First-principles data

Calculations on orthorhombic Ba₃CoO₉Ru₂ (Cmcm, #63) with r2SCAN+U yield a bulk over shear modulus of 2.18, a longitudinal sound speed of 5.37 km/s, a transverse sound speed of 2.87 km/s, a mean sound speed of 3.20 km/s, a Debye temperature of 399 K and a minimum lattice thermal conductivity of 1.1 W/(m K).

Calculations on YRh4Ga2Al (R-3m) with r2SCAN meta-GGA (remark: metallic, and in good metals electrons carry most of the heat) yield a bulk over shear modulus of 2.59, a longitudinal sound speed of 5.06 km/s, a transverse sound speed of 2.55 km/s, a mean sound speed of 2.86 km/s, a Debye temperature of 345 K and a minimum lattice thermal conductivity of 0.93 W/(m K).

With r2SCAN meta-GGA, we obtain for Ca2SnO4 (Imma) a bulk over shear modulus of 2.84, a longitudinal sound speed of 6.29 km/s, a transverse sound speed of 3.08 km/s, a mean sound speed of 3.46 km/s, a Debye temperature of 421 K and a minimum lattice thermal conductivity of 1.2 W/(m K).

Calculations on Ge2TeS (P21/m) with r2SCAN meta-GGA yield a bulk over shear modulus of 1.32, a longitudinal sound speed of 2.96 km/s, a transverse sound speed of 1.82 km/s, a mean sound speed of 2.00 km/s, a Debye temperature of 203 K and a minimum lattice thermal conductivity of 0.43 W/(m K).

Calculations on cubic GaIrLiTa (F-43m, #216) with r2SCAN meta-GGA yield a bulk over shear modulus of 2.06, a longitudinal sound speed of 4.94 km/s, a transverse sound speed of 2.68 km/s, a mean sound speed of 2.99 km/s, a Debye temperature of 367 K and a minimum lattice thermal conductivity of 0.97 W/(m K).

Calculations on orthorhombic CdNaP (Pnma, #62) with r2SCAN meta-GGA yield a bulk over shear modulus of 1.88, a longitudinal sound speed of 4.43 km/s, a transverse sound speed of 2.47 km/s, a mean sound speed of 2.75 km/s, a Debye temperature of 297 K and a minimum lattice thermal conductivity of 0.69 W/(m K).

Calculations on Sr7CaPt2O12 (R32) with r2SCAN meta-GGA yield a bulk over shear modulus of 1.85, a longitudinal sound speed of 5.41 km/s, a transverse sound speed of 3.03 km/s, a mean sound speed of 3.38 km/s, a Debye temperature of 412 K and a minimum lattice thermal conductivity of 1.1 W/(m K).

Calculations on Y8GeAs4S3 (R-3m) with r2SCAN meta-GGA (remark: metallic, and in good metals electrons carry most of the heat) yield a bulk over shear modulus of 1.44, a longitudinal sound speed of 5.57 km/s, a transverse sound speed of 3.34 km/s, a mean sound speed of 3.70 km/s, a Debye temperature of 384 K and a minimum lattice thermal conductivity of 0.83 W/(m K).

Calculations on double perovskite Ca₂FeMoO₆ with r2SCAN+U yield a bulk over shear modulus of 2.29, a longitudinal sound speed of 7.11 km/s, a transverse sound speed of 3.73 km/s, a mean sound speed of 4.18 km/s, a Debye temperature of 548 K and a minimum lattice thermal conductivity of 1.6 W/(m K).

Calculations on YIr3Ga2 (P6/mmm) with r2SCAN meta-GGA (remark: metallic, and in good metals electrons carry most of the heat) yield a bulk over shear modulus of 2.01, a longitudinal sound speed of 4.98 km/s, a transverse sound speed of 2.72 km/s, a mean sound speed of 3.03 km/s, a Debye temperature of 351 K and a minimum lattice thermal conductivity of 0.88 W/(m K).

Calculations on LaGaO2S (P4mm) with r2SCAN meta-GGA yield a bulk over shear modulus of 2.09, a longitudinal sound speed of 5.62 km/s, a transverse sound speed of 3.04 km/s, a mean sound speed of 3.39 km/s, a Debye temperature of 394 K and a minimum lattice thermal conductivity of 0.99 W/(m K).

Calculations on cubic ordered Mg₀.₁₂₅Cd₀.₈₇₅Te (F-43m, #216) with r2SCAN+rVV10 yield a bulk over shear modulus of 3.13, a longitudinal sound speed of 3.30 km/s, a transverse sound speed of 1.56 km/s, a mean sound speed of 1.76 km/s, a Debye temperature of 161 K and a minimum lattice thermal conductivity of 0.34 W/(m K).

Calculations on monoclinic As₄CrFe (P2/m, #10) with r2SCAN meta-GGA (remark: metallic, and in good metals electrons carry most of the heat) yield a bulk over shear modulus of 1.29, a longitudinal sound speed of 5.64 km/s, a transverse sound speed of 3.48 km/s, a mean sound speed of 3.84 km/s, a Debye temperature of 450 K and a minimum lattice thermal conductivity of 1.1 W/(m K).

Calculations on tetragonal B₂CoNb₂ (P4/mbm, #127) with r2SCAN meta-GGA (remark: metallic, and in good metals electrons carry most of the heat) yield a bulk over shear modulus of 1.47, a longitudinal sound speed of 7.89 km/s, a transverse sound speed of 4.72 km/s, a mean sound speed of 5.22 km/s, a Debye temperature of 692 K and a minimum lattice thermal conductivity of 1.9 W/(m K).

Calculations on layered perovskite F₄K₂Zn with r2SCAN meta-GGA yield a bulk over shear modulus of 2.23, a longitudinal sound speed of 4.98 km/s, a transverse sound speed of 2.64 km/s, a mean sound speed of 2.95 km/s, a Debye temperature of 354 K and a minimum lattice thermal conductivity of 0.93 W/(m K).

Calculations on hexagonal Ge₃Hf₃Ta₂ (P6₃/mcm, #193) with r2SCAN meta-GGA (remark: metallic, and in good metals electrons carry most of the heat) yield a bulk over shear modulus of 2.34, a longitudinal sound speed of 4.46 km/s, a transverse sound speed of 2.33 km/s, a mean sound speed of 2.60 km/s, a Debye temperature of 296 K and a minimum lattice thermal conductivity of 0.74 W/(m K).